Compound	Symmetry	System	Theory	Remark	Result	observed
tetragonal ZrGeO₄	No. 88	under biaxial strain of -1% in the (001) plane	hybrid DFT (HSE06)	-	calculated energy gap 5.95 eV	-
cubic SnS₂	No. 227	under 1 GPa	MN15-L	-	directionally averaged hole effective mass (harmonic mean) 0.862 mₑ	-
orthorhombic CaRhFeAsP	No. 44	-	PET-OMat-S (machine-learned potential)	without LO-TO splitting	highest-frequency Γ mode without LO–TO splitting 377 cm^-1	-
rhombohedral TlInB₂O₆	No. 148	under biaxial strain of -1% in the (112̄0) plane	DFT (LDA)	-	conduction-band effective mass 0.47 mₑ	-
CsCl-type SrTe	Pm-3m	at 1 GPa	hybrid DFT (HSE06)	-	energy at which optical absorption first reaches 10 per micrometre 2.580 eV; optical reflectance for 589 nm light 24.32 %; index of refraction at 589 nm 2.946; optical extinction coefficient at a wavelength of 589 nm 0.017; index of refraction at 193 nm 1.550; optical extinction coefficient at a wavelength of 193 nm 2.023	SrTe (Fm-3m) at ambient pressure: refractive index = 2.41 (at 589 nm)
La3CeCu2O8	Amm2	-	DFT (r2SCAN)	-	average volume per atom 13.9 Å³ per atom	-
monoclinic CoPd₃Ni	No. 8	-	MACE-MPA-0 (machine-learned potential)	-	average volume per atom 13.8 Å³ per atom	-
orthorhombic Ga₄Al₃P₂As₅	No. 44	under 3 GPa	hybrid DFT (HSE06)	-	calculated minimum direct energy gap 2.052 eV	-
α-La₂WO₆	-	-2.25% (001) biaxial strain, out-of-plane dimension fixed	DFT (r2SCAN)	doubtful	directionally averaged hole effective mass (harmonic mean) 2.439 mₑ	-
BaRuPF	P4/nmm	-	PET-MAD-S 1.6 (machine-learned potential)	-	lowest q = 0 optical phonon frequency ν_opt (minus sign if imaginary) 65.42 cm^-1	-
monoclinic ordered Zn₂Sn₀.₅Ge₀.₅O₄	No. 12	-	rigid-ion Morse (force field)	-	bulk modulus B 167 GPa	-
orthorhombic Zn₃N₂	No. 69	uniaxial [001] strain of -2.4%	PET-MAD-S 1.6 (machine-learned potential)	-	E_strain 6.781 meV per atom; uniaxial normal stress (compression negative) -7.998 GPa	-